Simulation summary

ωB97M-V/SMD//B3LYP-D4 run on germanium Ge-Ge bond oxidation (aqueous, oxidizer H2O2, cluster model Ge(OH)F2-GeH3), 3 further explicit waters, etchant at 1 mol/L, multistep oxidation (remark: this method missed its lab check; in ωB97M-V/SMD it lies below a neighboring minimum, so is no barrier from that side) finished: TS2 free energy referenced to the free reactants (H-transfer step, T = 25 °C) = 26.9 kJ/mol
r²SCAN-D4/SMD//B3LYP-D4 run on aqueous cleavage of the Si-O bond of Si-OH at a bridgehead of the cage Si(OSiH2O)3SiH (a cluster model of SiO2) by H3PO4, 3 further explicit waters, etchant at 1 mol/L, associative path (remark: this method missed its lab check; in ωB97M-V/SMD it lies below a neighboring minimum, so is no barrier from that side) finished: TS2 free energy referenced to the free reactants (H-transfer step, T = 25 °C) = 51.6 kJ/mol
ωB97M-V/SMD//B3LYP-D4 run on the aqueous cleavage of the Si-O bond of Si(OH)2F-OSiH3 (a cluster model of SiO2) by water, 2 further explicit waters, in pure water, associative path (remark: this method missed its lab check; in ωB97M-V/SMD it lies below a neighboring minimum, so is no barrier from that side) finished: TS2 free energy referenced to the free reactants (H-transfer step, T = 25 °C) = 57.7 kJ/mol, free energy of the third activated complex (H transfer) relative to the sum of the individual reactant free energies at 25 °C = 56.5 kJ/mol
PBE0-D3(BJ)/SMD//B3LYP-D4 run on Ge-N bond-breaking reaction in wet etching of an oxidized germanium nitride surface (modeled as the cluster GeF3-NH2) by aqueous HCl, 3 further explicit waters, etchant at 1 mol/L, its parts already together, associative path (remark: this method missed its lab check; in ωB97M-V/SMD it lies below a neighboring minimum, so is no barrier from that side) finished: TS2 free energy referenced to the free reactants (H-transfer step, T = 25 °C) = -27.4 kJ/mol
r²SCAN-D4/SMD//B3LYP-D4 run on Si–O bond cleavage in SiF3-OSi(OH)3 (a cluster model of SiO2) by H3PO4 in aqueous solution, no further explicit waters, etchant at 1 mol/L, associative path (remark: this method missed its lab check; in ωB97M-V/SMD it lies below a neighboring minimum, so is no barrier from that side) finished: TS2 free energy referenced to the free reactants (H-transfer step, T = 25 °C) = 35.2 kJ/mol
ωB97M-V/SMD//B3LYP-D4 run on Si-H oxidation of SiH2(OH)-H by CH3COOOH(aq), 3 further explicit waters, etchant at 1 mol/L, multistep oxidation (remark: this method missed its lab check; in ωB97M-V/SMD it lies below a neighboring minimum, so is no barrier from that side) finished: Gibbs free energy change from the isolated reactants to the second transition state (involving 2 H transfers) at 25 °C = 63.3 kJ/mol
PBE0-D3(BJ)/SMD//B3LYP-D4 run on Ge–O bond cleavage in Ge(OH)3-OGe(OH)3 (a cluster model of GeO2) by HF in aqueous solution, 2 further explicit waters, etchant at 1 mol/L, associative path (remark: this method missed its lab check; in ωB97M-V/SMD it lies below a neighboring minimum, so is no barrier from that side) finished: TS2 free energy referenced to the free reactants (H-transfer step, T = 25 °C) = 20.1 kJ/mol
PBE0-D3(BJ)/SMD//B3LYP-D4 run on the aqueous cleavage of the Si-Ge bond of SiH2(GeH3)-GeH3 (a cluster model of SiGe) by F⁻, 2 further explicit waters, etchant at 1 mol/L, associative path (remark: this method missed its lab check; no saddle was found, so a constrained structure stands in for it; in ωB97M-V/SMD it lies below a neighboring minimum, so is no barrier from that side) finished: ΔG‡(TS2) with respect to the separated reactants for Si–Ge bond scission at 25 °C = 63.6 kJ/mol
PBE0-D3(BJ)/SMD//B3LYP-D4 run on Si–C bond cleavage by aqueous F⁻ in the low-k organosilicate cluster model SiF3-CH3, 1 further explicit water, etchant at 1 mol/L, associative path (remark: this method missed its lab check; with so few waters the separated reactants lie too high, so the etchant seems too reactive) finished: G_rel(TS2) at 25 °C (Si–O bond making, isolated reactants = 0) = 0.3 kJ/mol
ωB97M-V/C-PCM//B3LYP-D4 run on the aqueous cleavage of the Si-N bond of Si(NH2)3-NH2 (a cluster model of silicon nitride) by water (helped by H3PO4), 3 further explicit waters, etchant at 1 mol/L, associative path (remark: this method missed its lab check; in ωB97M-V/SMD it lies below a neighboring minimum, so is no barrier from that side) finished: Gibbs free energy change from the isolated reactants to the second transition state (involving 2 H transfers) at 25 °C = -2.6 kJ/mol
LC-ωPBE-D3(BJ)/SMD//B3LYP-D4 run on Ge wet-etch step modeled by Ge-Ge cleavage of the GeH2(GeH3)-GeH3 cluster with F⁻(aq), 6 further explicit waters, etchant at 1 mol/L, direct path with no adduct (remark: this method missed its lab check; no saddle was found, so a constrained structure stands in for it) finished: G_rel(TS2) at 25 °C (Ge–O bond making, isolated reactants = 0) = 151.0 kJ/mol
PBE0-D3(BJ)/SMD//B3LYP-D4 run on the aqueous cleavage of the Si-O bond of Si(CH3)2(OH)-OH (a cluster model of a low-k organosilicate) by water, 3 further explicit waters, in pure water, associative path (remark: this method missed its lab check; in ωB97M-V/SMD it lies below a neighboring minimum, so is no barrier from that side) finished: TS2 free energy referenced to the free reactants (H-transfer step, T = 25 °C) = 118.7 kJ/mol, free energy of the third activated complex (H transfer) relative to the sum of the individual reactant free energies at 25 °C = 121.6 kJ/mol
r²SCAN-D4/SMD//B3LYP-D4 run on Si–O bond cleavage in Si(OH)F2-OSiH3 (a cluster model of SiO2) by H3PO4 in aqueous solution, 6 further explicit waters, etchant at 1 mol/L, associative path (remark: this method missed its lab check; in ωB97M-V/SMD it lies below a neighboring minimum, so is no barrier from that side) finished: TS2 free energy referenced to the free reactants (H-transfer step, T = 25 °C) = 40.8 kJ/mol, G(TS3, Si-O breaking) − ΣG(isolated reactants) at 25 °C = 48.2 kJ/mol
r²SCAN-D4/SMD//B3LYP-D4 run on Si–N bond cleavage in SiF3-NHSiF3 (silicon nitride cluster model) via acid hydrolysis with aqueous H3O⁺, 3 further explicit waters, etchant at 1 mol/L, associative path (remark: this method missed its lab check; in ωB97M-V/SMD it lies below a neighboring minimum, so is no barrier from that side; probably too high, as the hydronium must stay beside the bond) finished: TS2 free energy referenced to the free reactants (H-transfer step, T = 25 °C) = 28.6 kJ/mol
LC-ωPBE-D3(BJ)/SMD//B3LYP-D4 run on reaction of F⁻ with SiH3-SiH3 in water breaking the Si-Si bond (cluster model of Si), 2 further explicit waters, etchant at 1 mol/L, associative path (remark: this method missed its lab check; no saddle was found, so a constrained structure stands in for it; in ωB97M-V/SMD it lies below a neighboring minimum, so is no barrier from that side) finished: ΔG(TS2, Si–Si cleavage) vs. separated reactants at 25 °C = 89.2 kJ/mol